## InGaZnO4 with an amorphous structure, O atom (neighbours Ga at 1.85 Å (which has 4 O), Zn at 1.94 Å (4 O), Ga at 1.95 Å (5 O)), defect-free, quenched sample 8, 1 eV broadening, energy scale calibrated to ZnO's measured peak
LAK with a full core hole on r2SCAN geometries results
remark: not checked against measurements; a learned potential made the glass
peak cross-section of the O K-edge absorption (the only peak): 1.14 Mb